DFT results

3C-SiC (F-43m), Si self-interstitial ($\mathrm{Si_{i}}$), 3C polytype, charge +2, spin 1, about C3v symmetry, nucleus: C with 4 Si at 1.82 to 1.90 Å, 3.66 Å from the atom with the most spin, mean of 9 alike
functional: PBEsol on HSE06 geometries
remark: the ground state is unsure; the cell is far too small for this state
isotropic ¹³C hyperfine coupling a: 12.1 MHz
axial ¹³C hyperfine coupling b (A∥ = a + 2b): 0.03 MHz
net spin on the atom (in its Voronoi cell): 0.008 electrons